Calculated properties

Formula & Case & Functional & Remark & Energy relative to rutile [meV per formula unit] \\
\hline
brookite TiO$_{2}$ with 1 Ca substituting for Ti and 1 O vacancy per 8 formula units & relaxed to zero stress, lowest-energy configuration sampled & DFT-LDA & the same calculation in r2SCAN+rVV10 missed its lab check; the brookite cell is partly reconstructed; these methods wrongly put other TiO2 phases below rutile; the brookite cell's phonons weren't tested & -35.2 \\
TiO$_{2}$:F (α-PbO$_{2}$ structure, 4 F_O and 1 V_Ti in the 8-f.u. cell) & relaxed to zero stress, lowest-energy configuration sampled & DFT (PBEsol) & the same calculation in r2SCAN+rVV10 missed its lab check; these methods wrongly put other TiO2 phases below rutile; the α-PbO2-type cell's phonons weren't tested & 8.5 \\